Calculated properties

cubic PdCd3 (space group Pm-3m), neutral native Cd interstitial, 32-site supercell by PBEsol -> electronic DOS in a window of about ±0.4 eV centered on the Fermi energy 0.289 states/eV per atom